Simulation summary

With DFT (r2SCAN), we obtain for the tetragonal Nb3Re2Sb2(001) surface (I4/mmm) a specific surface energy of 0.06 J m-2.
Calculations on the tetragonal CaNb2Ga4(101) surface (I4/mmm) with DFT (r2SCAN) yield a specific surface energy of 1.40 J m-2.
Calculations on the rhombohedral Fe4CoGa2(10-17) surface (R-3m) with DFT (r2SCAN) yield a specific surface energy of 1.85 J m-2.
Calculations on the β-C2S(010) surface with DFT (r2SCAN) yield a specific surface energy of 1.00 J m-2.